When the gas-phase reaction Zr(OMe)4 + HF → ZrF(OMe)3 + MeOH is calculated with ωB97M(2)//PBE0-D3(BJ) (remark: not checked against measurements), the ΔH(298 K) of reaction is -47.5 kJ/mol.